Calculated properties

r²SCAN+rVV10 predicts that a C atom (in a molecule with no bond to the surface; bonded to 3 H and O) of intact adsorbed Hf(MeCp)2Me(OMe) on amorphous SiO₂ with 4.1 Si-CH₃ groups/nm² (coverage = 0.69/nm2) (remark: one small patch, and a learned potential made the glass) has a carbon–hydrogen bond length of 1.10 Å, a carbon–oxygen bond length of 1.39 Å and a perpendicular height above the outermost heavy atom of the adsorbate-free substrate of 2.2 Å. r²SCAN+rVV10 gives a C atom (in C6H16NSi; bonded to 3 H and C; one of 4 alike) of reacted SiH3(NiPr2) (split into C6H16NSi (on Si) and H (on Si)) on p(2×2) asymmetric-dimer reconstruction of clean Si(100) (coverage = 0.85/nm2) (remark: other products may be lower) a carbon–hydrogen bond length of 1.09 Å, a bond length d(C-C) of 1.53 Å and a perpendicular height above the outermost heavy atom of the adsorbate-free substrate of 3.3 Å. r²SCAN+rVV10 predicts that a C atom (in C5H5; bonded to H and 2 C, and to Ru of the surface; C-C 1.42 to 1.46 Å, C-surface Ru 2.40 Å; one of 2 alike) of the adsorbed product of the step RuCp2 → Ru(C5H5)* + C5H5* on Ru(0001) with one hcp-bound O atom per four top-layer Ru atoms (2×2 periodicity) (coverage = 0.99/nm2) (remark: the product may have lower forms) has a carbon–hydrogen bond length of 1.08 Å and a perpendicular height above the outermost heavy atom of the adsorbate-free substrate of 1.0 Å.